compound & space group & case & functional & result \\
\hline
manganese indium aluminum fluoride (MnInAlF$_{6}$) & P312, trigonal & - & r2SCAN+U and HSE06 & maximum polar-mode LO frequency ω$_{LO}$ 637 cm-1 \\
TbTlP$_{2}$Se$_{6}$ & P2$_{1}$, monoclinic & at 600 K & r2SCAN+rVV10 & intragranular κ$_{lat}$ along the a axis (grain size 100 nm) 0.38 W/(m K); κ$_{L}$ ∥ b (within one 100 nm grain) 0.42 W/(m K); c-axis lattice thermal conductivity of a single 100 nm grain 0.26 W/(m K) \\
calcium indium titanium oxide (CaIn$_{2}$TiO$_{6}$) & R3, rhombohedral & - & r²SCAN & high-frequency edge of the phonon DOS 675 cm-1; highest longitudinal-optic mode frequency at the Brillouin zone centre 675 cm-1; phonon band centre 338 cm-1; Debye temperature from the first moment of the phonon density of states 648 K; widest phononic band gap 18 cm-1; zero-point energy (ZPE) 62.9 meV atom⁻¹ \\
cesium molybdenum chloride (Cs$_{3}$Mo$_{2}$Cl$_{9}$) & P6$_{3}$/mmc, hexagonal & - & r2SCAN+U+rVV10 & √⟨u²⟩ per Cartesian component for Cs at 0 K 0.050 Å; √⟨u²⟩ per Cartesian component for Mo at 0 K 0.042 Å; √⟨u²⟩ per Cartesian component for Cl at 0 K 0.062 Å \\
ordered Mg$_{0.125}$Cd$_{0.875}$O & P3m1, trigonal & at 300 K & r²SCAN & intragranular κ$_{lat}$ along the a axis (grain size 100 nm) 3.7 W/(m K); κ$_{L}$ ∥ b (within one 100 nm grain) 3.7 W/(m K); c-axis lattice thermal conductivity of a single 100 nm grain 5.5 W/(m K) \\
smirnite (Bi$_{2}$O$_{5}$Te) & - & electron transport & r2SCAN+SOC & Seebeck coefficient α for a doping density of 1e+18/cm³ at 300 K -494 μV/K; Seebeck coefficient α for a doping density of 1e+19/cm³ at 300 K -298 μV/K; Seebeck coefficient α for a doping density of 1e+20/cm³ at 300 K -122 μV/K; Seebeck coefficient α for a doping density of 1e+21/cm³ at 300 K -7 μV/K \\
intermetallic Co$_{2}$Al$_{5}$ & P6$_{3}$/mmc, hexagonal & - & r²SCAN & sum of the 0 K compliance matrix elements S$_{11}$ and S$_{12}$ 3.37 1/TPa; compliance coefficient S13 (0 K) -0.84 1/TPa; compliance coefficient S33 (0 K) 4.01 1/TPa \\
cadmium beryllium oxide (CdBeO$_{2}$) & Pna2$_{1}$, orthorhombic & at 300 K & r²SCAN & median mean free path of heat carriers 77 nm; median v$_{g}$ (heat carriers) 2.5 km/s; median heat-carrier lifetime 23 ps \\